## V5Ir (space group Cmmm), (100) surface, 6.4 Å film
r2SCAN+rVV10 results
D(E) averaged from about 0.2 eV below to about 0.2 eV above EF: 0.965 states/eV per atom

## SnRa2 (space group Fm-3m)
DFT-PBEsol results
remark: doubtful
D(E) averaged from about 0.2 eV below to about 0.2 eV above EF: 0.399 states/eV per atom

## AlRh2Nb, (110) surface slab, around 8 angstroms thick, outermost aluminum swapped out for tin
optB88-vdW results
D(E) averaged from about 0.2 eV below to about 0.2 eV above EF: 0.748 states/eV per atom

## InRh2Y3 (space group P4/mmm), (110) facet, 7.2 Å slab
DFT (r2SCAN) results
remark: doubtful
D(E) averaged from about 0.2 eV below to about 0.2 eV above EF: 0.771 states/eV per atom

## In3Rh2Sc3 (space group P-62m), (10-10) facet, 6.4 Å slab
rMS-RPBEl results
D(E) averaged from about 0.2 eV below to about 0.2 eV above EF: 0.860 states/eV per atom

## Pt5W (space group Cmmm), (100) facet, 7.8 Å slab
WC results
D(E) averaged from about 0.2 eV below to about 0.2 eV above EF: 0.867 states/eV per atom

## NbIr (space group P4/mmm), (101) surface, 11.4 Å film
DFT-PBEsol results
remark: doubtful: the cells may differ in a second way, such as a distortion that only some of them made, so their differences needn't come from the stated change
D(E) averaged from about 0.2 eV below to about 0.2 eV above EF: 0.646 states/eV per atom

## Au2MgBa (space group R-3m), (11-20) facet, 14.1 Å slab
DFT-PBEsol results
D(E) averaged from about 0.2 eV below to about 0.2 eV above EF: 0.530 states/eV per atom

## GaNiPtSc (space group P-6m2), (11-20) facet, 6.2 Å slab
DFT-PBEsol results
D(E) averaged from about 0.2 eV below to about 0.2 eV above EF: 0.733 states/eV per atom

## Cu5Rh (space group P4/mmm), (110) facet, 11.0 Å slab
DFT-PBEsol results
D(E) averaged from about 0.2 eV below to about 0.2 eV above EF: 0.782 states/eV per atom

## Ir3Zn2 (space group R-3m), (10-11) surface, 4.7 Å film
hybrid DFT (HSE06) results
D(E) averaged from about 0.2 eV below to about 0.2 eV above EF: 0.625 states/eV per atom

## CsC8 (space group P6/mmm)
rSCAN results
D(E) averaged from about 0.2 eV below to about 0.2 eV above EF: 0.206 states/eV per atom